Computed values

Compound	Space group	System	Method	Total spin population on the Cd atoms [electrons]	Total spin population on the Ga atoms [electrons]	Total spin population on the Mg atoms [electrons]	Total spin population on the N atoms [electrons]
wurtzite GaN	P6_3mc, hexagonal	complex of magnesium on the gallium site and cadmium on the gallium site, q = -1, S = 1/2, approximate Cs symmetry	r²SCAN on HSE06 geometries	0.05	-0.02	0.00	0.97